Calculated properties

corundum (Al2O3), yttrium-yttrium pair (Y_Al–Y_Al), in its lowest form at each charge by HSE06 (remark: the supercell may bias an open shell's anisotropy; not checked against measurements) => ε(0/-1) − E_VBM at ΔV/V = -1.5% (hydrostatic) 7.963 eV, ε(0/-1) − E_VBM at ΔV/V = +1.5% (hydrostatic) 7.799 eV, Fermi level above E_V at which the stable charge state changes between 0 and -1, with -2% biaxial strain in the (001) plane 7.851 eV, thermodynamic transition level (0/-1) relative to the valence band maximum, uniaxial stress along [100] giving -1% strain, energetically preferred orientation 7.825 eV, thermodynamic transition level (0/-1) relative to the valence band maximum, uniaxial stress along [100] giving +1% strain, energetically preferred orientation 7.799 eV
ZB InP, gallium incorporated on the phosphorus sublattice (Ga_P), in its lowest form at each charge by HSE06 (remark: the spin is unsure) => ε(0/-1) − E_VBM at ΔV/V = -1.5% (hydrostatic) 0.788 eV, ε(0/-1) − E_VBM at ΔV/V = +1.5% (hydrostatic) 0.792 eV, (0/-1) transition level above the valence band maximum under -2% biaxial (001) in-plane strain, for the lowest-energy orientation 0.770 eV, (0/-1) transition level above the valence band maximum under +2% biaxial (001) in-plane strain, for the lowest-energy orientation 0.634 eV, thermodynamic transition level (0/-1) relative to the valence band maximum, uniaxial stress along [110] giving -1% strain, energetically preferred orientation 0.704 eV, thermodynamic transition level (0/-1) relative to the valence band maximum, uniaxial stress along [110] giving +1% strain, energetically preferred orientation 0.778 eV
monoclinic HfO2 (P21/c, monoclinic), nickel at an interstitial site (Ni_i), in its lowest form at each charge by HSE06 (remark: the supercell may bias an open shell's anisotropy; not checked against measurements) => ε(+1/0) − E_VBM at ΔV/V = -1.5% (hydrostatic) 4.559 eV, ε(+1/0) − E_VBM at ΔV/V = +1.5% (hydrostatic) 4.609 eV, Fermi level above E_V at which the stable charge state changes between +1 and 0, with -2% biaxial strain in the (001) plane 4.585 eV, Fermi level above E_V at which the stable charge state changes between +1 and 0, with +2% biaxial strain in the (001) plane 4.603 eV, CTL (+1/0) referenced to the valence band edge at -1% strain, uniaxial loading along [100] 4.536 eV, CTL (+1/0) referenced to the valence band edge at +1% strain, uniaxial loading along [100] 4.622 eV
zinc-blende BAs, chromium incorporated on the boron sublattice (Cr_B), in its lowest form at each charge by HSE06 (remark: not checked against measurements) => ε(0/-1) − E_VBM at ΔV/V = -1.5% (hydrostatic) 1.142 eV, ε(0/-1) − E_VBM at ΔV/V = +1.5% (hydrostatic) 1.115 eV, (0/-1) transition level above the valence band maximum under -2% biaxial (001) in-plane strain, for the lowest-energy orientation 1.124 eV, (0/-1) transition level above the valence band maximum under +2% biaxial (001) in-plane strain, for the lowest-energy orientation 0.883 eV, thermodynamic transition level (0/-1) relative to the valence band maximum, uniaxial stress along [110] giving -1% strain, energetically preferred orientation 1.062 eV, thermodynamic transition level (0/-1) relative to the valence band maximum, uniaxial stress along [110] giving +1% strain, energetically preferred orientation 1.129 eV
wurtzite AlN (P63mc, hexagonal), sulfur-oxygen pair (S_N–O_N), in its lowest form at each charge by HSE06 (remark: the pair may not be bound; its two charges lie on unlike sites or axes; not checked against measurements) => ε(+2/0) − E_VBM at ΔV/V = -1.5% (hydrostatic) 4.361 eV, ε(+2/0) − E_VBM at ΔV/V = +1.5% (hydrostatic) 4.254 eV, Fermi level above E_V at which the stable charge state changes between +2 and 0, with -2% biaxial strain in the (001) plane 4.504 eV, Fermi level above E_V at which the stable charge state changes between +2 and 0, with +2% biaxial strain in the (001) plane 4.079 eV, thermodynamic transition level (+2/0) relative to the valence band maximum, uniaxial stress along [100] giving -1% strain, energetically preferred orientation 4.327 eV, thermodynamic transition level (+2/0) relative to the valence band maximum, uniaxial stress along [100] giving +1% strain, energetically preferred orientation 4.238 eV
rutile SnO2 (P42/mnm), Ga on Sn's site next to Nb on Sn's site, in its lowest form at each charge by HSE06 (remark: the supercell may bias an open shell's anisotropy; not checked against measurements) => ε(+1/0) − E_VBM at ΔV/V = -1.5% (hydrostatic) 0.312 eV, ε(+1/0) − E_VBM at ΔV/V = +1.5% (hydrostatic) 0.372 eV, Fermi level above E_V at which the stable charge state changes between +1 and 0, with -2% biaxial strain in the (001) plane 0.310 eV, Fermi level above E_V at which the stable charge state changes between +1 and 0, with +2% biaxial strain in the (001) plane 0.378 eV, CTL (+1/0) referenced to the valence band edge at -1% strain, uniaxial loading along [100] 0.340 eV, CTL (+1/0) referenced to the valence band edge at +1% strain, uniaxial loading along [100] 0.346 eV
HfSiO4 (I41/amd, tetragonal), silicon-lanthanum pair (Si_Hf–La_Hf), in its lowest form at each charge by HSE06 (remark: the supercell may bias an open shell's anisotropy; not checked against measurements) => ε(-1/-2) − E_VBM at ΔV/V = -1.5% (hydrostatic) 5.689 eV, ε(-1/-2) − E_VBM at ΔV/V = +1.5% (hydrostatic) 5.153 eV, Fermi level above E_V at which the stable charge state changes between -1 and -2, with +2% biaxial strain in the (001) plane 4.936 eV, thermodynamic transition level (-1/-2) relative to the valence band maximum, uniaxial stress along [100] giving -1% strain, energetically preferred orientation 5.654 eV, thermodynamic transition level (-1/-2) relative to the valence band maximum, uniaxial stress along [100] giving +1% strain, energetically preferred orientation 5.412 eV
monoclinic ZrO2 (P21/c, monoclinic), gallium-chlorine pair (Ga_Zr–Cl_O), in its lowest form at each charge by HSE06 (remark: not checked against measurements) => ε(0/-2) − E_VBM at ΔV/V = -1.5% (hydrostatic) 5.061 eV, ε(0/-2) − E_VBM at ΔV/V = +1.5% (hydrostatic) 5.046 eV, Fermi level above E_V at which the stable charge state changes between 0 and -2, with +2% biaxial strain in the (001) plane 4.890 eV, CTL (0/-2) referenced to the valence band edge at -1% strain, uniaxial loading along [100] 5.051 eV, CTL (0/-2) referenced to the valence band edge at +1% strain, uniaxial loading along [100] 5.029 eV
alpha-quartz SiO2 (P3221, trigonal), nitrogen-boron pair (N_O–B_Si), in its lowest form at each charge by HSE06 (remark: the spin is unsure; the supercell may bias an open shell's anisotropy; not checked against measurements) => ε(0/-1) − E_VBM at ΔV/V = -1.5% (hydrostatic) 3.414 eV, ε(0/-1) − E_VBM at ΔV/V = +1.5% (hydrostatic) 3.436 eV, Fermi level above E_V at which the stable charge state changes between 0 and -1, with -2% biaxial strain in the (001) plane 3.417 eV, Fermi level above E_V at which the stable charge state changes between 0 and -1, with +2% biaxial strain in the (001) plane 3.420 eV, thermodynamic transition level (0/-1) relative to the valence band maximum, uniaxial stress along [100] giving -1% strain, energetically preferred orientation 3.425 eV, thermodynamic transition level (0/-1) relative to the valence band maximum, uniaxial stress along [100] giving +1% strain, energetically preferred orientation 3.410 eV
tetragonal GeO2, gallium-aluminum pair (Ga_Ge–Al_Ge), in its lowest form at each charge by HSE06 (remark: the pair may not be bound; the supercell may bias an open shell's anisotropy; not checked against measurements) => ε(-1/-2) − E_VBM at ΔV/V = -1.5% (hydrostatic) 0.868 eV, ε(-1/-2) − E_VBM at ΔV/V = +1.5% (hydrostatic) 0.833 eV, Fermi level above E_V at which the stable charge state changes between -1 and -2, with -2% biaxial strain in the (001) plane 0.905 eV, Fermi level above E_V at which the stable charge state changes between -1 and -2, with +2% biaxial strain in the (001) plane 0.799 eV, CTL (-1/-2) referenced to the valence band edge at -1% strain, uniaxial loading along [100] 0.865 eV, CTL (-1/-2) referenced to the valence band edge at +1% strain, uniaxial loading along [100] 0.849 eV
Si2N2O (Cmc21, orthorhombic), nitrogen-fluorine pair (N_O–F_O), in its lowest form at each charge by HSE06 (remark: the supercell may bias an open shell's anisotropy; not checked against measurements) => ε(+1/0) − E_VBM at ΔV/V = -1.5% (hydrostatic) 1.454 eV, ε(+1/0) − E_VBM at ΔV/V = +1.5% (hydrostatic) 1.419 eV, Fermi level above E_V at which the stable charge state changes between +1 and 0, with -2% biaxial strain in the (001) plane 1.541 eV, Fermi level above E_V at which the stable charge state changes between +1 and 0, with +2% biaxial strain in the (001) plane 1.375 eV, CTL (+1/0) referenced to the valence band edge at -1% strain, uniaxial loading along [100] 1.497 eV, CTL (+1/0) referenced to the valence band edge at +1% strain, uniaxial loading along [100] 1.370 eV
cubic Sc2O3 (Ia-3), F on O's site next to N on O's site, in its lowest form at each charge by HSE06 (remark: the supercell may bias an open shell's anisotropy; its two charges lie on unlike sites or axes; not checked against measurements) => ε(+1/0) − E_VBM at ΔV/V = -1.5% (hydrostatic) 1.956 eV, ε(+1/0) − E_VBM at ΔV/V = +1.5% (hydrostatic) 1.961 eV, (+1/0) transition level above the valence band maximum under -2% biaxial (001) in-plane strain, for the lowest-energy orientation 1.949 eV, (+1/0) transition level above the valence band maximum under +2% biaxial (001) in-plane strain, for the lowest-energy orientation 1.909 eV, thermodynamic transition level (+1/0) relative to the valence band maximum, uniaxial stress along [110] giving -1% strain, energetically preferred orientation 1.948 eV, thermodynamic transition level (+1/0) relative to the valence band maximum, uniaxial stress along [110] giving +1% strain, energetically preferred orientation 1.947 eV
wurtzite GaN (P63mc, hexagonal), hydrogen-lithium pair (H_i–Li_Ga), in its lowest form at each charge by HSE06 (remark: not checked against measurements) => ε(+1/0) − E_VBM at ΔV/V = -1.5% (hydrostatic) 0.085 eV, ε(+1/0) − E_VBM at ΔV/V = +1.5% (hydrostatic) 0.132 eV, Fermi level above E_V at which the stable charge state changes between +1 and 0, with -2% biaxial strain in the (001) plane 0.015 eV, Fermi level above E_V at which the stable charge state changes between +1 and 0, with +2% biaxial strain in the (001) plane 0.078 eV, thermodynamic transition level (+1/0) relative to the valence band maximum, uniaxial stress along [100] giving -1% strain, energetically preferred orientation 0.046 eV, thermodynamic transition level (+1/0) relative to the valence band maximum, uniaxial stress along [100] giving +1% strain, energetically preferred orientation 0.074 eV
zinc-blende GaSb, vacancy-silicon pair (Vac_Sb–Si_Sb), in its lowest form at each charge by HSE06 (remark: a charge isn't stable at this strain; not checked against measurements) => ε(+2/0) − E_VBM at ΔV/V = -1.5% (hydrostatic) -0.022 eV, (+2/0) transition level above the valence band maximum under -2% biaxial (001) in-plane strain, for the lowest-energy orientation -0.229 eV, thermodynamic transition level (+2/0) relative to the valence band maximum, uniaxial stress along [110] giving -1% strain, energetically preferred orientation -0.059 eV